DFT (PBEsol) gives Ruddlesden-Popper Sr2SnO4 (I4/mmm) (at 3 GPa) a volume per atom of 14.5 A^3/atom.